Simulation summary

[r2SCAN+rVV10] CaGe₃S₄ [Pm, #6] (remark: doubtful: this method may have relaxed the cell to another structure than the given one): bulk modulus = 45 GPa